Calculated properties

We ran r2SCAN on neutral v$_{Ga}$ in Heusler Co$_2$VGa (Ga-rich limit) (remark: ends as Co on Ga's site beside a vacancy of Co) and found that its formation energy is 2.70 eV. When Sb$_{i}$ in InSb-I is calculated with HSE06, the transition level above valence band (+1/0) is 0.21 eV and the transition level below conduction band (+1/0) is 0.15 eV. We ran r2SCAN on the lanthanum silver molybdenum oxide LaAgMo$_2$O$_8$ (I$\bar{4}$, #82) and found that its rms displacement along one axis at 298 K (Ag) is 0.121 Å, its rms displacement along one axis at 298 K (La) is 0.081 Å, its rms displacement along one axis at 298 K (Mo) is 0.086 Å and its rms displacement along one axis at 298 K (O) is 0.109 Å. We ran r2SCAN with spin–orbit coupling on KFeP2O7 (P21/c) and found that its magnetic anisotropy constant is 0.033 MJ/m³ and its magnetic anisotropy energy is 0.030 meV per magnetic atom. When K$_{Ba}$ in double perovskite Ba$_2$MgMoO$_6$ (at the chemical potential limit most favorable to the defect) is calculated with r2SCAN with HSE06 band edges, the formation energy with Fermi level at valence band top (charge -1) is 2.66 eV. When TiGeO$_4$ (P2$_1$/c, #14) is calculated with r2SCAN with spin–orbit coupling, the undoped Seebeck coefficient with scattering by density of states (900 K) is 141 μV/K. When the 193Ir Mössbauer resonance in barium iridium germanide Ba$_3$Ir$_4$Ge$_{16}$ (I4/mmm, #139) is calculated with r2SCAN, the quadrupole splitting (Ir) is 1.72 mm/s, the field gradient Vzz (Ir) is 10.6 ×10²¹ V/m² and the field gradient's asymmetry (Ir) is 0.54. We ran r2SCAN+rVV10 on intermetallic Ba$_2$RhZn (P6$_3$/mmc, #194) and found that its volume is 35.4 Å³ per atom. We ran r2SCAN with spin–orbit coupling on intermetallic CrNi (P4/mmm, #123) and found that its magnetic anisotropy constant is 0.23 MJ/m³ and its magnetic anisotropy energy is 0.033 meV per magnetic atom. We ran r2SCAN on Y6IO12 (R-3) and found that its electrons per atom (filled shells, Y 4d) is 1.2, its band centre from the valence band top (filled shells, Y 4d) is -3.76 eV, its electrons per atom (filled shells, I 5p) is 1.8, its band centre from the valence band top (filled shells, I 5p) is -7.41 eV, its electrons per atom (filled shells, O 2p) is 4.9 and its band centre from the valence band top (filled shells, O 2p) is -3.36 eV. We ran r2SCAN on the 197Au Mössbauer resonance in lanthanum silver gold germanide La$_2$AgAuGe$_2$ (P$\bar{6}$m2, #187) and found that its quadrupole splitting (Au) is 4.64 mm/s, its field gradient Vzz (Au) is 43.7 ×10²¹ V/m² and its field gradient's asymmetry (Au) is 0.00. We ran r2SCAN on intermetallic Hf$_2$Co$_3$Zn (R$\bar{3}$m, #166) and found that its Curie temperature is 366 K and its magnon bandwidth is 670 meV. We ran r2SCAN with HSE06 band edges on Mg$_{Ga}$ in ordered Ga$_{0.5}$Al$_{1.5}$O$_3$ (R$\bar{3}$, #148) (at the chemical potential limit most favorable to the defect) (remark: further charges may be stable) and found that its formation energy with Fermi level in mid gap is 0.11 eV. We ran r2SCAN on Y$_2$(CN$_2$)$_3$ (R$\bar{3}$c, #167) (300 K) and found that its lattice thermal conductivity is 4.9 W/(m K), its isotopically pure lattice thermal conductivity is 4.9 W/(m K), its lattice thermal conductivity in 100 nm grains is 3.4 W/(m K), its lattice thermal diffusivity is 2.9 mm²/s and its heat capacity weighted anharmonic linewidth percent of frequency is 1.8. We ran r2SCAN on an Er/AlGaN$_2$(0001) stack and found that its interface energy is -1.99 J/m². We ran GW (G₀W₀@r2SCAN) on the titanium vanadium oxide TiVO$_3$ (R$\bar{3}$, #148) and found that its theoretical band gap is 0.78 eV. We ran HSE06 with spin–orbit coupling on positive charge carriers (holes) in sodium calcium iridium hydride NaCaIrH$_6$ (F$\bar{4}$3m, #216) (remark: The holes are so heavy that they may hop rather than move in bands, which the calculation assumes) and found that its Seebeck coefficient at 300 K (doping 1e+18 per cm³) is 855 μV/K, its Seebeck coefficient at 300 K (doping 1e+19 per cm³) is 657 μV/K, its Seebeck coefficient at 300 K (doping 1e+20 per cm³) is 458 μV/K and its Seebeck coefficient at 300 K (doping 1e+21 per cm³) is 257 μV/K. When Ba$_4$PN (P2/m, #10) is calculated with r2SCAN+rVV10, the magnetic moment is 0.00 μB per atom. We ran r2SCAN+rVV10 shifted to the HSE06 gap on Cs$_2$TiTeSe$_2$ (Cmcm, #63) and found that its direct absorption at 589 nm is 8.9 per μm. We ran r2SCAN with HSE06 band edges on Ge$_{Hf}$ in Hf$_3$GeO$_8$ (P$\bar{4}$3m, #215) (at the chemical potential limit most favorable to the defect) and found that its formation energy with Fermi level in mid gap is 1.48 eV. We ran r2SCAN with spin–orbit coupling on paraelectric Sn$_2$P$_2$S$_6$ and found that its undoped Seebeck coefficient (best conducting, 900 K) is -670 μV/K and its undoped Seebeck coefficient (second, 900 K) is -384 μV/K. We ran r2SCAN on TaCoNiZn (F-43m) and found that its Curie temperature is 197 K, its mean field temperature is 213 K, its Curie Weiss temperature is 213 K, its magnon bandwidth is 74 meV, its spin wave stiffness is 404 meV Å² and its exchange stiffness is 6.2 pJ/m. When intermetallic NbV$_6$Ru$_5$ (Cmmm, #65) is calculated with r2SCAN, the Curie temperature is 98 K, the mean field temperature is 106 K and the Curie Weiss temperature is 106 K. When the potassium cerium uranium sulfide K$_3$CeU$_3$S$_8$ (R$\bar{3}$m, #166) is calculated with r2SCAN+rVV10, the mean Bader basin volume (K) is 21.7 Å³, the mean Bader basin volume (Ce) is 20.1 Å³, the mean Bader basin volume (U) is 21.1 Å³ and the mean Bader basin volume (S) is 34.1 Å³. When the 197Au Mössbauer resonance in C$_{11}$H$_9$AuCl$_3$N (P$\bar{1}$, #2) is calculated with r2SCAN+rVV10, the quadrupole splitting (Au) is 0.94 mm/s, the field gradient Vzz (Au) is 8.41 ×10²¹ V/m² and the field gradient's asymmetry (Au) is 0.55. When Sb$_{Ge}$ in Ca$_5$Ge$_3$O$_{11}$ (P$\bar{1}$, #2) (2i Wyckoff site with reduced coordinates (0.21, 0.21, 0.02)) is calculated with DD-RSH-CAM, the transition level above valence band (+1/-1) is 4.72 eV and the transition level below conduction band (+1/-1) is 2.43 eV. We ran r2SCAN+rVV10 on the 1T-TaSe$_2$/single-layer Sb$_2$Te$_3$ contact and found that its change of vacuum level on adding the sheet is -0.334 eV. We ran r2SCAN on intermetallic TiNb$_2$Au (P4mm, #99) and found that its quadrupole coupling size (Au) is 288 MHz and its highest NQR line (Au) is 144 MHz. When intermetallic SrIrIn$_2$Ga$_2$ (Pmma, #51) is calculated with r2SCAN, the field gradient Vzz (Ir) is 3.34 ×10²¹ V/m² and the field gradient's asymmetry (Ir) is 0.00. We ran r2SCAN on the 193Ir Mössbauer resonance in yttrium iridium germanide Y$_2$IrGe$_2$ (C2/m, #12) and found that its quadrupole splitting (Ir) is 3.59 mm/s, its field gradient Vzz (Ir) is 22.8 ×10²¹ V/m² and its field gradient's asymmetry (Ir) is 0.35. When intermetallic Sr$_4$Ag (Fdd2, #43) is calculated with r2SCAN, the magnetic moment is 0.01 μB per atom. When the titanium tin oxide Ti$_3$Sn$_7$O$_{20}$ (Cmmm, #65) is calculated with r2SCAN, the electron polaron mass is 4.2 m_e, the hole Frohlich coupling is 2.85, the hole polaron binding is 237 meV and the hole polaron mass is 3.7 m_e.